formula; space group; case; functional; remark; result
3C-SiC; F-43m; Sc on Si's site, charge -1; r²SCAN; -; "distance from Sc to C (the 4 nearest C) 2.11 Å; stretching force constant between Sc and C (the 4 nearest C) 11.1 eV/Å²"
C; Fd-3m; Sc on C's site, charge +1; GGA-PBEsol; "rough, as its electronic state depends on the k-points; rough, as it relaxed to another structure than r2SCAN's; that move may be an artifact of one k-point; rough, as its distortion may be an artifact of one k-point"; "distance from Sc to C (the 2 nearest C) 1.84 Å; stretching force constant between Sc and C (the 2 nearest C) 24.5 eV/Å²; distance from Sc to C (the 3rd nearest C) 1.96 Å; stretching force constant between Sc and C (the 3rd nearest C) 20.8 eV/Å²; distance from Sc to C (the 4th nearest C) 2.03 Å; stretching force constant between Sc and C (the 4th nearest C) 16.4 eV/Å²"